α-quartz GeO2, substitutional cadmium impurity at the germanium site, 11.1% Cd by DFT (r2SCAN) => c-axis lattice parameter 5.633 Å, mean dopant-site bond length (CN = 4) 2.123 Å, ΔV/V (per-atom volumes) 3.917 %
zircon-type VGdO4, substitutional silicon impurity at the oxygen site, 12.5% Si by DFT (PBEsol) => c-axis lattice parameter 6.731 Å, ΔV/V (per-atom volumes) 5.862 %
HgCd4S2Se3 in Cm by DFT (PBEsol) => c-axis lattice parameter 17.49 Å, mass density 5.856 g/cm^3, average nearest-neighbor distance 2.574 Å, mean bond length at the S site for 4-fold coordination 2.553 Å
H3OBr in R3m, Cl substituting for O, 1 in 9 by r2SCAN+D3(BJ) (remark: doubtful) => c-axis lattice parameter 9.317 Å